Computed values

With HSE06@PBE, we obtain for a 2D sheet of HfSSe a CBM depth below vacuum of 4.67 eV.
Calculations on a sheet of MoS3 with LDA yield a CBM depth below vacuum of 5.73 eV.